DFT results

formula  symmetry  functional  calculated bandgap energy [eV]
BaZnPb  P63/mmc  hybrid DFT (HSE06)  0.0